{"compound": "NaN3 (sodium azide)", "space_group": "C2/m, No. 12", "method": "DFT (r2SCAN)", "computed energy band gap [eV]": 4.5}
{"compound": "ordered CdBeS1.5Se0.5", "space_group": "Amm2, No. 38", "method": "DFT (PBEsol)", "computed energy band gap [eV]": 1.5}
{"compound": "Cs2Sr2PBi", "space_group": "P4mm", "method": "DFT (PBEsol)", "computed energy band gap [eV]": 1.0}
{"compound": "CuRuTa4W4", "space_group": "Cmmm, No. 65", "method": "hybrid DFT (HSE06)", "computed energy band gap [eV]": 0.0}
{"compound": "MgPb2SnTe4", "space_group": "R3m, No. 160", "system": "(11-20) biaxial strain, ε_∥ = +2%, ε_⊥ = 0", "method": "hybrid DFT (HSE06)", "computed energy band gap [eV]": 0.9}
{"compound": "Al2PAs", "space_group": "P-4m2", "method": "DFT (r2SCAN)", "computed energy band gap [eV]": 1.8}
{"compound": "Ge2Mn2Y", "space_group": "I4/mmm, No. 139", "method": "DFT (LDA)", "computed energy band gap [eV]": 0.0}
{"compound": "AlPtV", "space_group": "F-43m, No. 216", "method": "optB88-vdW", "computed energy band gap [eV]": 0.0}